According to RPBE ΔSCF on r2SCAN+rVV10 geometries, a surface Ru atom (bonded to 9 Ru, and to 2 C and N of the adsorbate; 0.1 Å below the adsorbate-free surface's top heavy atom) beside intact adsorbed benzotriazole on bare Ru(0001) (coverage 0.99 per nm²) (remark: its lab check passed, but had no case like this) has a binding energy of the Ru 3d5/2 photoemission line (zero at the Fermi level, calibrated using one measured line) of 279.65 eV and a Ru 3d5/2 binding energy shift relative to the substrate peak of -0.34 eV.